At the LAK ΔSCF on r²SCAN geometries level, an O atom (of a hydroxyl; neighbours In at 2.10 Å (which has 5 O), In at 2.23 Å (5 O), In at 2.30 Å (5 O); H at 0.974 Å; 0.97 Å from the defect) at interstitial H (charge -1; as a hydroxyl; nearest metals In at 2.4 Å, In at 2.7 Å, In at 2.7 Å, In at 2.7 Å and In at 2.8 Å) in amorphous InZnO_x (In/Zn = 5/1) (remark: a learned potential made the glass; it may ionize in a larger cell; metals trap two of the electrons, and in HSE06 such forms are almost never as stable as charge +1; without the cell's charged background, about 0.2 eV higher per unit of positive charge) shows an O 1s BE shift vs. mean O BE of the defect-free film of 1.46 eV.
According to r²SCAN ΔSCF, an O atom (neighbours Zn at 1.92 Å (which has 4 O), Zn at 1.96 Å (4 O), Zn at 1.97 Å (4 O), Zn at 2.03 Å (4 O)) in a-In–Ga–Zn–O with cation ratio In:Ga:Zn = 1:1:4 (defect-free, quenched sample 4) (remark: not checked against measurements; a learned potential made the glass) has an O 1s BE shift vs. mean O BE of the defect-free film of -0.34 eV.
At the r²SCAN ΔSCF on r²SCAN+rVV10 geometries level, an O atom (in a molecule with no bond to the surface; bonded to C; accepting 2 H bonds from O) of intact adsorbed acetic acid on non-crystalline SiO2 carrying 4.1 OH per nm² of surface (coverage 0.69 per nm²) (remark: not checked against measurements; one small patch, and a learned potential made the glass; the surface is metastable, as it has a lower form) shows an O 1s BE shift (reference: O attached to C in AcOH vapor) of 0.16 eV, a ΔBE_initial(O 1s) vs. O bonded to C in AcOH(g) of 1.20 eV and a final-state component ΔE_final of the O 1s shift from O bonded to C in AcOH gas of -1.04 eV.
According to PBEsol ΔSCF on r²SCAN geometries, an O atom (bonded to 2 Hf at 1.91 to 1.97 Å with an angle of 135°; 4.7 Å into the amorphous HfO2 from the electrode's outer plane) in a stack of amorphous HfO2 and amorphous SiO2 between TiN(001) electrodes with 1.7 more O per nm² (remark: atoms' shifts narrowly missed their lab check; one small model of the interface; the shift's zero is unsure by a few tenths of an eV) has an O 1s core-level shift with respect to the mean binding energy in a-HfO2 3–5.5 Å from the metal of -0.45 eV, an initial-state O 1s binding-energy shift, referenced to the average in the a-HfO2 at 3–5.5 Å from the metal of -0.46 eV and a final-state (relaxation) component of the O 1s chemical shift referenced to the mean peak position in amorphous HfO2 at 3 to 5.5 Å from the metal of 0.01 eV.